DFT results

HSE run on (110)-oriented thortveitite-type scandium disilicate surface, outermost layer 2 O, subsurface Sc, from the bulk band edges finished: ionisation energy = 8.69 eV
r²SCAN run on CuZn3O(PO4)2 in C2/m, (110) surface, ending in O over O, from the bulk band edges finished: ionisation energy = 7.06 eV